First-principles data

CoPtCu2 in I4/mmm / PBEsol+SOC / calculated band gap: 0.0 eV